First-principles data

## Na3AuC4N4 (space group R3c)
PBEsol results
remark: doubtful: two programs disagree under PBEsol
effective mass of electrons: 4.50 m0

## CaSSe₂Sr₂ (space group C2/c)
revTPSS results
remark: doubtful
effective mass of electrons: 0.39 m0

## Cl₆Ge₂Ni (space group P-3)
r²SCAN+SOC results
effective mass of electrons: 3.13 m0

## Ag₃AuSe₂ (space group R-3c)
MS-B86bl results
effective mass of electrons: 0.19 m0

## Ba₂FeLuO₆ (space group Fm-3m)
PBEsol results
remark: not the ground state
effective mass of electrons: 0.68 m0

## AsB₄NP₂ (space group Pmm2)
r²SCAN+rVV10+SOC results
effective mass of electrons: 0.32 m0

## MgN₂Sn (space group I4₁/amd)
WC results
remark: doubtful
effective mass of electrons: 0.18 m0

## Al₃As₄Ga₃P₂ (space group P3m1)
HSE06 results
effective mass of electrons: 0.18 m0

## Al₂AsGaP₂ (space group Cm)
MGGAC results
remark: doubtful
effective mass of electrons: 0.34 m0

## As₂F₂O₆Ti (space group P-3m1)
rVV10 results
remark: doubtful
effective mass of electrons: 0.81 m0

## CuInMn₂S₄ (space group I-42m)
PBEsol results
remark: doubtful
effective mass of electrons: 0.99 m0

## GaInNa₂Se₄ (space group I-4)
r²SCAN+D3(BJ)-ATM results
effective mass of electrons: 0.24 m0

## Sr2LuFeO6 (space group Fm-3m)
HSEsol results
remark: not the ground state
effective mass of electrons: 0.88 m0

## CsH₄KN₂ (space group Pm)
PBEsol results
effective mass of electrons: 0.43 m0

## CsH₅K₄ (space group C2/m)
TASK results
effective mass of electrons: 0.77 m0

## ScCa2BiO6 (space group R3)
r2SCAN results
remark: doubtful
effective mass of electrons: 0.91 m0

## Na₂SSe (space group P6₃mc)
PBEsol results
effective mass of electrons: 0.34 m0

## FIOSn₂ (space group Cmme)
r2SCAN results
effective mass of electrons: 0.36 m0

## Al₄As₃Sb (space group R3m)
HSE06 results
effective mass of electrons: 0.32 m0

## AgSeTeY (space group R-3m)
rMS-RPBEl results
effective mass of electrons: 0.57 m0

## Al₂GeO₄ (space group Ama2)
r2SCAN results
effective mass of electrons: 0.97 m0

## AgK₄RbSb₂ (space group R-3m)
vdW-DF3-opt1 results
effective mass of electrons: 0.18 m0

## HgZn4Se3Te2 (space group Imm2)
MVS results
effective mass of electrons: 0.17 m0

## Li2MgCl4 (space group Cmmm)
PBEsol+D3(BJ) results
effective mass of electrons: 0.40 m0